Calculated properties

Within r2SCAN+rVV10, Ta2Ni4Al3Ge3 (I4/mmm) is found to have a calculated band gap of 0.00 eV.
Within MS-PBEl, K2Na2SeTe (P4mm) (remark: doubtful) is found to have a hole mass (harmonic mean over directions) of 0.945 m_e.